Simulation summary

NbSiC2 [P3m1, No. 156]
functional: PET-OMat-S (machine-learned potential)
bulk elastic modulus: 185 GPa